Simulation summary

crystal  symmetry  system  theory  surface energy [J/m²]
Li$_2$FCl (11-20) surface  P3m1  d$_{slab}$ = 7.1 Å  optB88-vdW  0.21
Si3C2Ge  C2221  (110) surface, 9.1 Å film  DFT-PBEsol  1.37